DFT results

formula & symmetry & system & theory & result & observed \\
\hline
RhCo2Ni & Pmm2 & +2.4% axial strain in the [010] direction & DFT-PBEsol & net magnetic moment μ 1.21 μ_B/atom & - \\
Al2NP & P3m1 & - & rev-vdW-DF2 & E_f -0.52 eV/atom & - \\
Rh3Si2 & P-3m1 & -3% biaxial strain in the (10-10) plane & DFT-PBE & electronic density of states near the Fermi level (within about 0.2 eV) 0.226 states/eV per atom & - \\
SnGe2SiO8 & Pmmm & -1% axial strain in the [010] direction & HSE06@PBE & theoretical direct band gap 3.038 eV & - \\
ordered Sc0.875Ga0.125N & Cmmm & - & PET-OMAD-S (machine-learned potential) & atomic volume 10.9 Å3/atom & - \\
8H-zinc sulphide & P63mc & biaxially strained by -3% in the (0001) plane, cell otherwise fixed & HSE06@PBE & theoretical direct band gap 3.395 eV & unstrained ZnS (8H, P63mc): band gap 3.83 eV \\
zincblende cadmium selenide & F-43m & - & GLLB-SC & orientationally averaged effective hole mass (harmonic average) 0.235 m_0 & CdSe (P63mc): hole mass 0.6 m_e (density-of-states) \\
titanium aluminide & Pmmm & Pmmm-ordered & PET-OMat-S (machine-learned potential) & atomic volume 16.7 Å3/atom & - \\